First-principles data

| Compound | Symmetry | System | Method | Remark | Result |
|---|---|---|---|---|---|
| Hf1 O4 Zr1 | No. 7 | $\mathrm{F_{O}}$-$\mathrm{Sc_{Hf}}$ associate, polar orthorhombic phase, Hf and Zr in alternate (001) planes, charge +1, spin 1/2, on the O site with 2 Hf and 1 Zr at a mean 2.11 Å, about C1 symmetry, nucleus: Sc with 6 O at 2.07 to 2.25 Å and 1 F at 2.15 Å, part of the defect, 2.25 Å from the atom with the most spin | HSE06 | a lower, rearranged state exists | net spin on the atom (in its Voronoi cell) -0.008 electrons; net s spin on the atom (in its PAW sphere) -0.001 electrons; net p spin on the atom (in its PAW sphere) -0.001 electrons; net d spin on the atom (in its PAW sphere) -0.008 electrons |
| a-GaZnO (Ga:Zn = 5:1) | - | Ga atom (bonded to 4 O; 3.51 Å from the defect) at interstitial H (charge -1; as H on metal; nearest metals Ga at 1.5 Å, Ga at 2.7 Å, Ga at 2.8 Å, Ga at 3.2 Å and Zn at 3.4 Å) | HSE06 on r2SCAN geometries | such values missed their lab check; a learned potential made the glass; usually not the lowest form at this charge | quadrupole coupling C_Q of ⁷¹Ga -13.8 MHz |
| germanium (space group Fd-3m) substitutionally doped with selenium to 6.8×10²⁰ atoms/cm³ (1.56 atomic percent) | - | neutral dopants arranged periodically, fixed undoped r2SCAN cell, without spin-orbit interaction, E$_{c}$ evaluated at L | LAK on r2SCAN geometries | not checked against measurements; its carriers are neither clearly free nor bound | shift on doping of the lowest level into which the conduction band edge splits -0.699 eV; spectral weight of the lowest level into which the conduction band edge splits 13 %; shift on doping of the second-lowest level into which the conduction band edge splits -0.029 eV; spectral weight of the second-lowest level into which the conduction band edge splits 79 % |
| the reaction AlH3(N(CH3)3)* → AlH2(N(CH3)3)* + H* on Al/Ni-terminated NiAl(110) precovered with 0.6 iPr-amd per nm² | - | 1.64 nm² cell, iPr-amd: N,N'-diisopropylacetamidinate | RPBE//rev-vdW-DF2 | - | activation barrier from the adsorbed reactant 0.09 eV; energy of the transition state relative to the gas-phase reactant -0.87 eV |
| hexagonal SiC (4H, P6₃mc) containing 7.6×10²⁰ Ti atoms/cm³ in place of 1.56% of the C atoms | - | periodic neutral impurity centers of C$_{1h}$ symmetry, pseudo-cubic site with a first shell of 4 Si, pristine r2SCAN lattice vectors, non-SOC calculation | HSE06 on r2SCAN geometries | not checked against measurements | mean energy of the Ti d level in the conduction band (above the valence band edge) 3.53 eV; bottom of the Ti d level in the conduction band (above the valence band edge) 3.29 eV; top of the Ti d level in the conduction band (above the valence band edge) 3.95 eV; filling of the Ti d level in the conduction band 0.0 %; share on Ti of the Ti d level in the conduction band 40 % |
| a-InGaO (In:Ga = 1:2) | - | Ga atom (bonded to 4 O; 3.39 Å from the defect) at an O vacancy (charge +2; the missing O was bonded to 2 In and 1 Ga; nearest metals Ga at 2.1 Å, In at 2.2 Å, In at 2.4 Å, Ga at 2.9 Å and Ga at 3.4 Å) | r²SCAN | not checked against measurements; a learned potential made the glass; without the cell's charged background, about 0.2 eV higher per unit of positive charge; with the core hole its sign may differ | initial-state Ga 1s binding-energy shift (relative to its element's mean in the defect-free film) -0.34 eV; initial-state Ga 1s binding-energy shift (relative to the same atom without the defect) -0.05 eV |
| amorphous Ga-Zn oxide (Ga:Zn = 1:1) | - | Ga atom (bonded to 4 O; 3.62 Å from the defect) at an O vacancy (charge +2; the missing O was bonded to 2 Ga and 1 Zn; nearest metals Ga at 2.7 Å, Ga at 3.2 Å, Ga at 3.3 Å, Zn at 3.4 Å and Ga at 3.5 Å) | r²SCAN | not checked against measurements; a learned potential made the glass; includes a lasting rearrangement of the glass; without the cell's charged background, about 0.2 eV higher per unit of positive charge; with the core hole its sign may differ | initial-state Ga 1s binding-energy shift (relative to its element's mean in the defect-free film) -0.27 eV; initial-state Ga 1s binding-energy shift (relative to the same atom without the defect) -0.01 eV |
| aqueous-phase ligand exchange between [Hf(OH)$_{4}$(H$_{2}$O)$_{2}$] and C$_{6}$H$_{6}$O yielding [Hf(C$_{6}$H$_{5}$O)(OH)$_{3}$(H$_{2}$O)$_{2}$] + H$_{2}$O | - | ligand, in any protonation state: phenolate | ωB97M-V/SMD//B3LYP-D4 with no outer waters | not checked against measurements, and ωB97M-V/SMD's mean absolute error on binding constants is 9.3 log units | log10 of the equilibrium constant at 25 °C 1.0; standard Gibbs energy of reaction at 25 °C -5.9 kJ/mol |